Ti$_5$Te(001) in C2/m, no. 12
functional: DFT (r2SCAN)
WF: 3.73 eV

Sr$_4$Au$_3$Zn(001) in Pmm2, no. 25
functional: BEEF-vdW, on RPBE's structures
BEEF-vdW adsorption energy of COOH: -1.61 eV
COOH adsorption energy minus HCOO adsorption energy using the BEEF-vdW functional: 1.76 eV
BEEF-vdW adsorption energy of HCOO: -3.37 eV